First-principles data

Q: What does r²SCAN on r²SCAN+rVV10 geometries give for reacted N2O (split into N2 (on Mo) and O (on Mo)) on Mo(110)-(2×1) with 0.5 ML of O in threefold hollow sites (at a coverage of 0.89/nm²) (remark: other products may be lower)?
A: The adsorbate-modified work function is 5.26 eV.

Task: estimate the HSE06 hybrid DFT result for near-interfacial V_O defect containing 2 added F atoms, a-Al2O3 on a-In3GaZn2O8 (0.4 Å into the a-In3GaZn2O8 from interface 1) (remark: one site in one model).
Answer: total spin magnetization in charge state 0 0.00 μ_B